DFT results

We ran r²SCAN on the Σ43 (335)[1-10] symmetric tilt grain boundary in bcc Ta (remark: a lower structure may exist; may depend on the cell's size) and found that its shortest Ta–Ta interatomic distance is 2.60 Å.